Computed values

formula  case  method  remark  C_Q (e²qQ/h) of ⁶⁷Zn [MHz]  quadrupolar asymmetry
glassy InGaZnO4  Zn atom (bonded to 4 O; 3.01 Å from the defect) at an O vacancy (charge +2; the missing O was bonded to 3 In; nearest metals In at 2.1 Å, In at 2.2 Å, In at 2.2 Å, Zn at 3.0 Å and In at 3.2 Å)  r²SCAN  such values missed their lab check; a learned potential made the glass  24.9  0.46